Calculated properties

Ni1 S5 Ta2 in No. 63 / r²SCAN+rVV10 / current spin polarization P (majority minus minority) 0.0 % / √⟨v_F²⟩ 1.69 10⁵ m/s / lowest plasma frequency ω_p along any direction 0.11 eV / resistivity–MFP product 250.5 10⁻¹⁶ Ω m² / ρλ along the best axis 101.4 10⁻¹⁶ Ω m² / Drude plasma energy (maximum over directions) 0.98 eV
Zr3In in I4/mmm / r2SCAN / current spin polarization P (majority minus minority) 0.0 %
Li1 Ni2 Si1 in No. 225 / r2SCAN / current spin polarization P (majority minus minority) 0.0 % / lowest plasma frequency ω_p along any direction 6.96 eV / highest Drude plasma frequency along any direction 6.96 eV / resistivity–MFP product 6.3 10⁻¹⁶ Ω m² / ρλ along the best axis 6.3 10⁻¹⁶ Ω m² / highest ρλ among the transport axes 6.3 10⁻¹⁶ Ω m²
Y1 Zn2 in No. 74 / r²SCAN+rVV10 / current spin polarization P (majority minus minority) 0.0 % / √⟨v_F²⟩ 4.93 10⁵ m/s / lowest plasma frequency ω_p along any direction 3.74 eV / resistivity–MFP product 15.2 10⁻¹⁶ Ω m² / ρλ along the best axis 12.8 10⁻¹⁶ Ω m² / highest ρλ among the transport axes 17.4 10⁻¹⁶ Ω m²
Sc2RuIn in Fm-3m / r2SCAN / current spin polarization P (majority minus minority) 0.0 % / lowest plasma frequency ω_p along any direction 4.50 eV / highest Drude plasma frequency along any direction 4.50 eV / resistivity–MFP product 12.9 10⁻¹⁶ Ω m² / ρλ along the best axis 12.9 10⁻¹⁶ Ω m² / highest ρλ among the transport axes 12.9 10⁻¹⁶ Ω m²
Al1 Ba4 Si3 in No. 12 / r2SCAN / current spin polarization P (majority minus minority) 0.0 % / lowest plasma frequency ω_p along any direction 0.85 eV / highest Drude plasma frequency along any direction 1.80 eV / resistivity–MFP product 60.2 10⁻¹⁶ Ω m² / ρλ along the best axis 44.8 10⁻¹⁶ Ω m² / highest ρλ among the transport axes 148.7 10⁻¹⁶ Ω m²
Cu4 Na1 S3 in No. 63 / PBE / current spin polarization P (majority minus minority) 0.0 % / plasma frequency ratio (largest/intermediate) 2.9
Cs3In4Bi4 in I4/mmm / PBE / current spin polarization P (majority minus minority) 0.0 % / largest minus smallest principal plasma frequency 3.37 eV